With rev-vdW-DF2, we obtain for the reaction chd* → cyclo[CH2CHCHCHCHCH]* + H* on Ru(0001) precovered with 1.3 dmpd per nm² (1.59 nm² cell, chd: 1,3-cyclohexadiene, dmpd: 2,4-dimethylpentadienyl) (remark: this method missed its lab check on clean surfaces' barriers) an activation energy from the adsorbed reactant of 0.15 eV.